Calculated properties

formula & space group & theory & shear modulus [GPa] & Young's modulus [GPa] & Poisson ratio & density [g/cm³] & hydrostatic bulk modulus [GPa] & universal anisotropy index & measured \\
\hline
Ag$_{2}$FeScO$_{4}$ & P$\bar{3}$m1 & r2SCAN+U & 39.4 & 108 & 0.37 & 6.01 & 137 & 7.1 & - \\
LaY3N4 & P2/c & r2SCAN & 106 & 259 & 0.22 & 6.12 & 157 & 0.00 & - \\
K$_{3}$EuSi$_{3}$O$_{8}$(OH)$_{2}$ & Pnma & r2SCAN & 27.4 & 69.6 & 0.27 & 3.21 & 47.8 & 0.62 & - \\
Ca3Hf3WN8 & R-3m & r2SCAN & 127 & 306 & 0.20 & 7.91 & 170 & 0.25 & - \\
LaFe$_{2}$GeSi & I4mm & r2SCAN & 58.5 & 148 & 0.27 & 6.58 & 105 & 0.16 & - \\
SrHfSi2O7 & P21/c & r2SCAN & 57.5 & 147 & 0.28 & 4.95 & 109 & 0.75 & - \\
K$_{3}$BiSe$_{3}$ & P2$_{1}$3 & r2SCAN+rVV10 & 9.9 & 24.8 & 0.25 & 4.12 & 16.7 & 0.16 & - \\
BaRh$_{2}$P$_{2}$ & I4/mmm & r2SCAN & 49.6 & 127 & 0.28 & 6.78 & 92.3 & 0.75 & - \\
V$_{8}$Ni & I4/mmm & r2SCAN & 58.2 & 159 & 0.37 & 6.68 & 200 & 0.32 & - \\
MnSnO3 & R3c & r2SCAN+U & 81.4 & 212 & 0.30 & 6.23 & 178 & 0.05 & MnSnO3 (perovskite, Pnma): bulk modulus = 196 GPa (powder, isothermal, high-pressure phase, extrapolated to zero pressure, K' assumed 4, diamond anvil cell XRD) \\
La$_{2}$Au$_{3}$Ge & Pmm2 & r2SCAN & 26.8 & 72.7 & 0.36 & 10.9 & 77.4 & 0.69 & - \\
Y2AlSn2 & Immm & r2SCAN & 37.1 & 94.6 & 0.28 & 5.78 & 69.9 & 0.46 & - \\
LaAgSi2 & Cmcm & r2SCAN & 57.5 & 143 & 0.24 & 6.14 & 92.0 & 0.17 & - \\
Ti$_{6}$InC & R$\bar{3}$ & r2SCAN & 63.5 & 163 & 0.28 & 5.26 & 125 & 0.41 & - \\
Fe$_{6}$CoAl & P4/mmm & r2SCAN & 90.2 & 231 & 0.28 & 7.37 & 174 & 1.3 & - \\
Er(ClO4)3 & P63/m & r2SCAN & 20.4 & 51.4 & 0.26 & 3.78 & 28.8 & 2.0 & - \\